Compound	Symmetry	Method	Result	expt.
B2 SmTl	-	PBEsol, fully quasi-harmonic	average linear CTE at room temperature from full quasi-harmonic PBEsol calculations 17.1 ppm/°C	-
B1 NdS	-	DFT (PBEsol)	average linear CTE at room temperature from full quasi-harmonic PBEsol calculations 10.8 ppm/°C; magnitude ratio of negative to positive mode contributions to the CTE at room temperature (PBEsol) 0.0 %	linear thermal expansion coefficient = 14.4 10⁻⁶/K
LiPd2Ga3	P-3m1	DFT (PBEsol)	average linear CTE at room temperature from full quasi-harmonic PBEsol calculations 21.5 ppm/°C; magnitude ratio of negative to positive mode contributions to the CTE at room temperature (PBEsol) 0.0 %; PBEsol Bα² (bulk modulus B at 0 K, mean linear CTE α at room temperature) 39.1 J/(m³ K²)	-
CaB2C2	I4/mcm	DFT (PBEsol)	average linear CTE at room temperature from full quasi-harmonic PBEsol calculations 8.1 ppm/°C; magnitude ratio of negative to positive mode contributions to the CTE at room temperature (PBEsol) 2 %; isochoric thermal pressure coefficient γ_V (PBEsol, 300 to 1000 K) 2.98 MPa/K	-
NdRe6Si2	I4/mmm	PBEsol, fully quasi-harmonic	average linear CTE at room temperature from full quasi-harmonic PBEsol calculations 5.2 ppm/°C	-
Ba2Ag3Ge5	P-4m2	DFT (PBEsol)	average linear CTE at room temperature from full quasi-harmonic PBEsol calculations 19.3 ppm/°C; magnitude ratio of negative to positive mode contributions to the CTE at room temperature (PBEsol) 0.0 %; mean linear CTE mismatch vs 21 × 10⁻⁶/K at room temperature (PBEsol) 3.7 ppm/°C	-
InMo3Te3	P63/m	DFT (PBEsol)	average linear CTE at room temperature from full quasi-harmonic PBEsol calculations 27.2 ppm/°C; magnitude ratio of negative to positive mode contributions to the CTE at room temperature (PBEsol) 0.0 %; PBEsol adiabatic pressure derivative of temperature (∂T/∂p)_S at room temperature 11.6 K/GPa	-
filled skutterudite LaOs4P12	Im-3	DFT (PBEsol)	average linear CTE at room temperature from full quasi-harmonic PBEsol calculations 6.2 ppm/°C; magnitude ratio of negative to positive mode contributions to the CTE at room temperature (PBEsol) 0.0 %	-
La3HfBi5	P6_3/mcm	DFT (PBEsol)	average linear CTE at room temperature from full quasi-harmonic PBEsol calculations 14.4 ppm/°C; magnitude ratio of negative to positive mode contributions to the CTE at room temperature (PBEsol) 0.0 %; mismatch between the PBEsol mean linear thermal expansion coefficient over 300–1000 K and 8 × 10⁻⁶ K⁻¹ 5.4 ppm/°C	-
cubic ScN	-	DFT (PBEsol)	average linear CTE at room temperature from full quasi-harmonic PBEsol calculations 8.4 ppm/°C; magnitude ratio of negative to positive mode contributions to the CTE at room temperature (PBEsol) 0.0 %	linear thermal expansion coefficient = 8.4 10⁻⁶/K (face-centred cubic, 293 to 1343 K)
CaZn2Si2	I4/mmm	PBEsol, fully quasi-harmonic	average linear CTE at room temperature from full quasi-harmonic PBEsol calculations 17.4 ppm/°C	-
monoclinic AlNbO4	-	PBEsol, fully quasi-harmonic	average linear CTE at room temperature from full quasi-harmonic PBEsol calculations 3.6 ppm/°C	-
LuPdAs	P-62m	DFT (PBEsol)	average linear CTE at room temperature from full quasi-harmonic PBEsol calculations 14.6 ppm/°C; magnitude ratio of negative to positive mode contributions to the CTE at room temperature (PBEsol) 0.0 %	-
CeRh4B4	P4_2/nmc	DFT (PBEsol)	average linear CTE at room temperature from full quasi-harmonic PBEsol calculations 7.9 ppm/°C; fraction of the positive contribution to thermal expansion canceled by modes with negative Grüneisen parameters at room temperature (PBEsol) 0.0 %	-
Zr2NbC3	P-3m1	DFT (PBEsol)	average linear CTE at room temperature from full quasi-harmonic PBEsol calculations 5.9 ppm/°C; magnitude ratio of negative to positive mode contributions to the CTE at room temperature (PBEsol) 0.0 %	-
PrOs2B2	Fddd	PBEsol, fully quasi-harmonic	average linear CTE at room temperature from full quasi-harmonic PBEsol calculations 4.5 ppm/°C	-
Dy2CuP2	P6_3/mmc	DFT (PBEsol)	average linear CTE at room temperature from full quasi-harmonic PBEsol calculations 9.7 ppm/°C	-
Ac3TiBi5	P6_3/mcm	DFT (PBEsol)	average linear CTE at room temperature from full quasi-harmonic PBEsol calculations 15.2 ppm/°C; magnitude ratio of negative to positive mode contributions to the CTE at room temperature (PBEsol) 0.0 %; mean linear CTE mismatch vs 21 × 10⁻⁶/K at room temperature (PBEsol) 7.0 ppm/°C	-
Zr5PdBi3	P6_3/mcm	DFT (PBEsol)	average linear CTE at room temperature from full quasi-harmonic PBEsol calculations 11.5 ppm/°C; magnitude ratio of negative to positive mode contributions to the CTE at room temperature (PBEsol) 0.0 %	-
Ho2MgZrAs4	P4/mmm	DFT (PBEsol)	average linear CTE at room temperature from full quasi-harmonic PBEsol calculations 12.0 ppm/°C; magnitude ratio of negative to positive mode contributions to the CTE at room temperature (PBEsol) 2 %	-
PmRu2P2	I4/mmm	PBEsol, fully quasi-harmonic	average linear CTE at room temperature from full quasi-harmonic PBEsol calculations 10.1 ppm/°C	-
DyTaN2	P6_3/mmc	PBEsol, fully quasi-harmonic	average linear CTE at room temperature from full quasi-harmonic PBEsol calculations 5.3 ppm/°C	-
BaB2C4	Ama2	DFT (PBEsol)	average linear CTE at room temperature from full quasi-harmonic PBEsol calculations 4.0 ppm/°C; magnitude ratio of negative to positive mode contributions to the CTE at room temperature (PBEsol) 1 %; isochoric thermal pressure coefficient γ_V (PBEsol, 300 to 1000 K) 1.67 MPa/K	-
AuCu3-type YIn3	Pm-3m	DFT (PBEsol)	average linear CTE at room temperature from full quasi-harmonic PBEsol calculations 19.7 ppm/°C; magnitude ratio of negative to positive mode contributions to the CTE at room temperature (PBEsol) 0.0 %; mean linear CTE mismatch vs 21 × 10⁻⁶/K at room temperature (PBEsol) 3.3 ppm/°C	linear thermal expansion coefficient = 18.2 10⁻⁶/K (293 K, X-ray diffraction)
Zr2SnB2	P-6m2	DFT (PBEsol)	average linear CTE at room temperature from full quasi-harmonic PBEsol calculations 7.0 ppm/°C; magnitude ratio of negative to positive mode contributions to the CTE at room temperature (PBEsol) 0.0 %	-
Sm2TlGe2	P4/mbm	DFT (PBEsol)	average linear CTE at room temperature from full quasi-harmonic PBEsol calculations 15.3 ppm/°C; magnitude ratio of negative to positive mode contributions to the CTE at room temperature (PBEsol) 0.0 %	-
Th2Mo2C3	C2/m	DFT (PBEsol)	average linear CTE at room temperature from full quasi-harmonic PBEsol calculations 4.7 ppm/°C; magnitude ratio of negative to positive mode contributions to the CTE at room temperature (PBEsol) 0.0 %; abs((∂p/∂T)_V) (PBEsol, 300 K) 2.34 MPa/K	-
NaMgHgBi	F-43m	DFT (PBEsol)	average linear CTE at room temperature from full quasi-harmonic PBEsol calculations 33.2 ppm/°C; magnitude ratio of negative to positive mode contributions to the CTE at room temperature (PBEsol) 0.0 %; PBEsol adiabatic pressure derivative of temperature (∂T/∂p)_S at room temperature 14.7 K/GPa	-
TbNiIn2	Cmcm	DFT (PBEsol)	average linear CTE at room temperature from full quasi-harmonic PBEsol calculations 14.4 ppm/°C; magnitude ratio of negative to positive mode contributions to the CTE at room temperature (PBEsol) 0.0 %	-
Pd3Tl2Se2	R-3m	PBEsol, fully quasi-harmonic	average linear CTE at room temperature from full quasi-harmonic PBEsol calculations 25.0 ppm/°C	-
SrLaNi4P4	Cmmm	DFT (PBEsol)	average linear CTE at room temperature from full quasi-harmonic PBEsol calculations 19.3 ppm/°C; magnitude ratio of negative to positive mode contributions to the CTE at room temperature (PBEsol) 0.0 %; PBEsol Bα² (bulk modulus B at 0 K, mean linear CTE α at room temperature) 29.4 J/(m³ K²)	-
Th2IrGe2	C2/m	PBEsol, fully quasi-harmonic	average linear CTE at room temperature from full quasi-harmonic PBEsol calculations 9.1 ppm/°C	-